Relaxed structures from a DFT study of these cases:
- the reaction Ca* + CO(g) → Ca(CO)* at a top Ca atom (originally bonded to 7 F) on CaF2(111)
- the reaction Ca(CO)* + 2 F* → Ca vacancy + CaF2(CO)(g) at a top Ca atom (originally bonded to 7 F) on CaF2(111)
- the reaction Ca* + 2 F* → Ca vacancy + CaF2(g) at a top Ca atom (originally bonded to 7 F) on CaF2(111)
- the reaction Ca* + 2 F* + CO(g) → Ca vacancy + CaF2(CO)(g) at a top Ca atom (originally bonded to 7 F) on CaF2(111)
- the etch reaction CaF2(s) + CO(g) → CaF2(CO)(g) of bulk CaF2 (Fm-3m)
- a top Ca atom (originally bonded to 7 F) carrying 1 CO on CaF2(111)

They can include metastable forms and reference structures, such as a clean host or a free molecule. Learned potentials proposed many of the starting structures, and made any amorphous part.

A slab (1 C, 36 Ca, 72 F and 1 O atoms), relaxed in r2SCAN+rVV10 with the first 24 atoms held:
110
Lattice="13.2681 0 0 6.634 11.4905 0 0 0 27.5" pbc="T T F"
F -0.001 0 6.001
F 6.634 0 6
F 3.317 1.915 6
F 9.951 1.915 6.001
F 6.633 3.83 6
F 13.267 3.83 6.002
F 3.317 5.744 6
F 9.951 5.745 6
F 6.634 7.66 6.001
F 13.268 7.66 6.001
F 9.951 9.575 6.001
F 16.585 9.576 6.001
Ca 2.211 -0.001 6.802
Ca 8.845 0 6.802
Ca 5.528 1.914 6.802
Ca 12.162 1.915 6.802
Ca 2.211 3.83 6.802
Ca 8.845 3.83 6.802
Ca 5.528 5.745 6.802
Ca 12.162 5.745 6.802
Ca 8.845 7.66 6.802
Ca 15.479 7.66 6.802
Ca 5.528 9.575 6.802
Ca 12.162 9.575 6.802
F 11.056 0 7.592
F 1.106 1.915 7.59
F 7.739 1.915 7.591
F 4.423 3.83 7.591
F 11.056 3.83 7.591
F 7.739 5.745 7.59
F 14.374 5.745 7.591
F 4.422 7.66 7.591
F 11.056 7.661 7.593
F 7.741 9.575 7.594
F 14.374 9.575 7.591
F 11.056 11.489 7.594
F 2.211 0 9.136
F 8.844 0 9.135
F 5.526 1.912 9.135
F 12.162 1.915 9.135
F 2.211 3.829 9.135
F 8.845 3.83 9.134
F 5.529 5.746 9.135
F 12.161 5.747 9.134
F 8.845 7.659 9.136
F 15.479 7.66 9.134
F 5.531 9.575 9.135
F 12.163 9.575 9.136
Ca 11.057 -0.001 9.922
Ca 1.105 1.916 9.922
Ca 7.738 1.914 9.922
Ca 4.422 3.829 9.922
Ca 11.056 3.831 9.922
Ca 7.739 5.744 9.922
Ca 14.373 5.746 9.922
Ca 4.423 7.661 9.922
Ca 11.054 7.664 9.929
Ca 7.745 9.575 9.93
Ca 14.374 9.575 9.922
Ca 11.053 11.485 9.931
F 6.631 -0.001 10.714
F 3.318 1.914 10.713
F 9.951 1.915 10.711
F 6.631 3.826 10.709
F 13.266 3.834 10.709
F 3.317 5.745 10.711
F 9.951 5.746 10.713
F 6.635 7.663 10.714
F 13.266 7.66 10.714
F 9.951 9.573 10.721
F 16.589 9.575 10.709
F 6.634 11.489 10.713
F 14.368 1.924 12.248
F 7.734 5.735 12.248
F 14.385 9.575 12.248
F 11.055 0.001 12.255
F 7.74 1.915 12.255
F 4.422 3.832 12.255
F 11.056 3.829 12.255
F 14.375 5.745 12.255
F 4.421 7.66 12.255
F 11.055 7.662 12.268
F 7.747 9.578 12.272
F 11.05 11.485 12.272
Ca 6.638 0 13.042
Ca 13.264 0.005 13.042
Ca 3.314 1.921 13.042
Ca 9.95 1.915 13.044
Ca 6.633 3.828 13.043
Ca 13.267 3.831 13.043
Ca 3.317 5.746 13.044
Ca 9.949 5.739 13.042
Ca 6.632 7.656 13.042
Ca 13.274 7.659 13.042
Ca 16.587 9.575 13.044
Ca 9.955 9.567 13.085
F 8.847 0 13.845
F 5.527 1.915 13.846
F 12.16 1.917 13.845
F 8.844 3.827 13.845
F 15.479 3.833 13.845
F 5.527 5.744 13.845
F 12.162 5.744 13.845
F 8.824 7.625 13.843
F 15.482 7.66 13.846
F 5.529 9.576 13.846
F 12.204 9.575 13.843
F 2.186 0.043 13.854
C 9.839 9.775 15.857
O 9.709 10.01 16.948

A molecule (1 C, 1 Ca, 2 F and 1 O atoms), relaxed in r2SCAN+rVV10:
5
pbc="F F F"
Ca -1.206 -0.119 -0.132
F -2.432 -0.254 -1.688
F 0.053 -1.329 0.872
C 1.26 0.861 0.297
O 2.325 0.841 0.652
